DD-PBE0 on HSE06 geometries run on o-HfO2 (Pca21, #29), fluorine substitutional on oxygen (FO), charge 0, spin 1/2, on the O site with 3 Hf at a mean 2.10 Å, about C1 symmetry, nucleus: Hf with 7 O at 2.07 to 2.19 Å, 3.3 Å from the atom with the most spin (remark: hardly checked against measurements for such a metal; this charge is never the stable one; the electron may be partly the host's own; the orbital term is left out, and may be large; the isotropic part lacks core polarization) finished: isotropic ¹⁷⁷Hf hyperfine coupling a = -9.65 MHz, axial ¹⁷⁷Hf hyperfine coupling b (A∥ = a + 2b) = 2.26 MHz
r2SCAN on HSE06 geometries run on zircon-type HfSiO4, phosphorus substitutional on silicon (PSi), charge 0, spin 1/2, about C2 symmetry, nucleus: Hf with 8 O at 2.11 to 2.27 Å, 3.5 Å from the atom with the most spin, mean of 2 alike (remark: this charge is never the stable one; the isotropic part lacks core polarization) finished: isotropic ¹⁷⁷Hf hyperfine coupling a = -8.14 MHz, axial ¹⁷⁷Hf hyperfine coupling b (A∥ = a + 2b) = 0.32 MHz
HSE06 run on HfZrO4 (Pc), Ga on Hf's site, polar orthorhombic phase, Hf and Zr in alternate (001) planes, charge +1, spin 1, about C1 symmetry, nucleus: Hf with 7 O at 2.02 to 2.23 Å, 3.76 Å from the atom with the most spin (remark: a lower, rearranged state exists; the isotropic part lacks core polarization) finished: isotropic ¹⁷⁷Hf hyperfine coupling a = -12.9 MHz, axial ¹⁷⁷Hf hyperfine coupling b (A∥ = a + 2b) = -0.32 MHz